DFT results

cadmium mercury zinc selenide (Cd2HgZnSe4) (Cm, #8)
functional: r²SCAN
orientationally averaged effective hole mass (harmonic average): 0.182 m0

Li2ZnGeS2Se2 (C2)
functional: optB88-vdW
remark: doubtful
orientationally averaged effective hole mass (harmonic average): 0.585 m0

HfZrSi4C6 (Cm)
functional: r²SCAN
orientationally averaged effective hole mass (harmonic average): 0.862 m0
highest Gamma-point phonon wavenumber of the calculated cell: 799.2 cm^-1
mixing energy relative to HfSi2C3 and ZrSi2C3 in the Imm2 structure: 0.476 meV/atom

titanium palladium germanide (TiPdGe) (F-43m, #216)
functional: TASK
orientationally averaged effective hole mass (harmonic average): 0.689 m0

scandium aluminum oxide (ScAlO3) (Pmc21, #26)
functional: r²SCAN
orientationally averaged effective hole mass (harmonic average): 1.023 m0

CsBa2O6At (R-3, #148)
functional: r²SCAN
orientationally averaged effective hole mass (harmonic average): 1.930 m0

Zn3NCl2I (Pm, #6)
functional: PBEsol+D3(BJ)
orientationally averaged effective hole mass (harmonic average): 0.452 m0

copper gallium aluminum telluride (Cu2GaAlTe4) (I-4, #82)
functional: MS-B86bl
orientationally averaged effective hole mass (harmonic average): 0.200 m0